DFT results

Task: estimate the r2SCAN result for aluminium [Fm-3m, #225] ([11-2] shear on (111) at fixed hydrostatic p = 4 GPa, other σij relaxed, σ and ε taken with respect to the unsheared state at p) (remark: past the first instability in r2SCAN).
Answer: shortest Al-Al distance (among the unstrained crystal's neighbours, at the highest stress) 2.74 Å and longest Al-Al distance (among the unstrained crystal's neighbours, at the highest stress) 3.06 Å